Calculated properties

According to r2SCAN+SOC, SnAuZr6 (Pm-3, no. 200) has a density of states within about 0.4 eV of the Fermi energy of 0.794 states/eV per atom. At the hybrid DFT (HSE06) level, Pb_Ga (4-fold site) in SnGa3Ni4Sr2 (C222, no. 21) (on 1 of 9 sublattice sites) shows a density of states within about 0.4 eV of the Fermi energy of 0.411 states/eV per atom.